First-principles data

Within hybrid DFT (HSE06), ordered Mg0.375Zn0.625O in Pmn2_1 is found to have a ΔEf of -1.97 eV/atom.

Ba3CdCo2O6 in C2 was studied in r2SCAN+U, where its ΔEf equals -2.07 eV/atom.

Within G₀W₀@r2SCAN, Ge2SbO6 in P-31m is found to have a band narrowing at EF from r2SCAN to G0W0 of 0.00 %, a r2SCAN+G0W0 occupied QP bandwidth of 12.38 eV and a G0W0 quasiparticle weight at the Fermi level (r2SCAN starting point) of 0.60.

Within r2SCAN+rVV10, CdZn2I6 in Fdd2 (temperature: 300) is found to have a lattice thermal conductivity along the most conductive direction at 300 K (BTE, r2SCAN) of 0.26 W m-1 K-1, an isotope-pure κph at T = 300 K, averaged over directions (BTE, r2SCAN) of 0.20 W m-1 K-1, a 4ph scattering rate Γ_4ph normalised by the total rate for heat-carrying modes at 300 K (BTE with r2SCAN force constants) of 33.4 %, a Λ50 at 300 K (phonon BTE, r2SCAN) of 2.6 nm, an aa component of the lattice thermal conductivity tensor at 300 K (BTE with r2SCAN force constants) of 0.26 W m-1 K-1 and a r2SCAN lattice thermal conductivity κL in the b direction at 300 K from the phonon Boltzmann equation of 0.19 W m-1 K-1.

Sc2Ge2Se5 in P-3m1 was studied in r2SCAN+rVV10, where its calculated density equals 4.98 g/cm3, its E_hull (compound itself excluded from the hull) equals 96 meV per atom and its E_coh per atom equals 4.45 eV/atom.

Sr4PbTe5 in R-3m was studied in r2SCAN+rVV10, where its modulus of rigidity (G) equals 23 GPa and its modulus of elasticity equals 58 GPa.

Within r2SCAN+rVV10, the KTlGa2Te3 (001) surface in C2/m (remark: may be polar) is found to have a specific surface energy of 0.61 J/m^2.

Within r2SCAN+U, Mg2FeGaAl2O8 in C222_1 is found to have a V/N of 9.8 Å3/atom.

Li2Ga3N3H2 in R3m was studied in hybrid DFT (HSE06), where its V/N equals 10.6 Å3/atom.

NaCaCu2H6 in Fm-3m (spin-orbit: if heavy) was studied in DFT (r2SCAN), where its ρph(300 K) along the best-conducting direction (r2SCAN, SOC-corrected where applicable) equals 8.14 uOhm cm, its resistivity anisotropy ρ_max/ρ_min (r2SCAN, with any spin-orbit correction) equals 1.00, its phonon contribution to the resistivity at 77 K from Ziman's formula with the r2SCAN functional and any spin-orbit coupling (SOC) correction equals 0.38 uOhm cm, its temperature coefficient of resistivity (TCR) due to electron-phonon scattering at 300 K equals 0.740 % per K, its Drude relaxation time at 300 K (r2SCAN, with any spin-orbit correction) equals 24.0 fs and its ωp (r2SCAN + SOC correction, if any) equals 5.01 eV.

Within DFT (r2SCAN), the Sc5Tl2O2 (100) surface in P4/mmm is found to have a specific surface energy of 1.23 J/m^2.

Cs2Hf6O13 in C2/m (temperature: 300) was studied in hybrid DFT (HSE06), where its phonon thermal conductivity in the direction of highest conductivity at 300 K from HSE06 Boltzmann transport calculations equals 6.78 W m-1 K-1, its average isotopically pure lattice thermal conductivity at 300 K (BTE, HSE06) equals 4.59 W m-1 K-1, its Γ_4ph/Γ_total of heat-carrying modes (300 K, BTE, HSE06) equals 6.0 %, its thermal-conductivity-weighted median phonon mean free path at 300 K from HSE06 BTE calculations equals 26.3 nm, its lattice contribution to the a-axis thermal conductivity at 300 K (HSE06 + BTE) equals 2.70 W m-1 K-1 and its κph,b (300 K, HSE06 BTE) equals 6.78 W m-1 K-1.